formula & space group & method & highest polar longitudinal optical phonon frequency [1/cm] \\
\hline
NiMg$_{2}$O$_{3}$ & C2/m & r2SCAN+U and HSE06 & 688 \\
NiScTeO6 & P42nm & r2SCAN+U and HSE06 & 762 \\
ZnFeSnF6 & C2 & r2SCAN+U and HSE06 & 499 \\
C$_{6}$H$_{15}$NO$_{8}$ & P2$_{1}$ & r2SCAN and r2SCAN+rVV10 & 3433 \\
PtZnSr$_{3}$O$_{6}$ & R-3c & r2SCAN & 647 \\
Sn$_{3}$Sr$_{14}$As$_{12}$ & R3 & r2SCAN and r2SCAN+rVV10 & 220 \\
stannite-type FeCu$_{2}$GeS$_{4}$ & - & r2SCAN and PBEsol+U & 370 \\
Au$_{3}$CsSe$_{2}$ & P-3m1 & r2SCAN and r2SCAN+rVV10 & 245 \\
titanium sesquisulfate (Ti$_{2}$(SO$_{4}$)$_{3}$) & P-1 & r2SCAN+U and HSE06 & 1288 \\
TiSc$_{2}$MnO$_{6}$ & R3 & r2SCAN+U and HSE06 & 753 \\
SnZrF$_{6}$ & P2/c & r2SCAN and r2SCAN+rVV10 & 590 \\
PbBiVO5 & P-1 & r2SCAN & 896 \\
Sn$_{5}$O$_{6}$ & P2$_{1}$/c & r2SCAN and r2SCAN+rVV10 & 678 \\
ZnFeCrO4 & Imma & r2SCAN+U and HSE06 & 676 \\
C8H16Au2N8Zn & C2/m & r2SCAN and r2SCAN+rVV10 & 3515 \\
pyrochlore Pt$_{2}$Y$_{2}$O$_{7}$ & - & r2SCAN & 682 \\